Cu3Sn (11-20) surface (#194), 11.0 Å thick film; r2SCAN+SOC; vacuum work function 4.6 eV
ZrCuGa (100) surface (#62), 12.9 Å thick film; HSE06 hybrid DFT; vacuum work function 4.6 eV
Pd2AuAg2In2 (100) surface (#12), 4.6 Å thick film; GGA-PBEsol; vacuum work function 4.3 eV
AlB2, (11-20) film, roughly 8 Å in thickness, outermost Al sites occupied by Cd; GGA-PBEsol; vacuum work function 4.4 eV
Ir8Rh (I4/mmm), (100) surface, 4.1 Å film; GGA-PBEsol; vacuum work function 4.9 eV
Hf2NbCN2 (I4mm), (110) surface, 4.5 Å film; rMS-RPBEl; vacuum work function 2.2 eV
VMo6 (10-11) surface (#166), 3.7 Å thick film; GGA-PBEsol; vacuum work function 4.1 eV
AgAuCl4, Pb_Ag in a sheet, 1/6 substitution; DFT-LDA; vacuum work function 6.1 eV
Au2Ag7 (P-62m), (10-10) surface, 13.7 Å film; HSE06 hybrid DFT (remark: doubtful); vacuum work function 4.4 eV
Ni3Au2In2 (0001) surface (#166), 6.7 Å thick film; r2SCAN meta-GGA; vacuum work function 4.6 eV
Pd8Sn (110) surface (#139), 11.7 Å thick film; vdW-DF-C09; vacuum work function 5.0 eV
Ca5RhPd4 (110) surface (#123), 9.9 Å thick film; r2SCAN+rVV10; vacuum work function 3.1 eV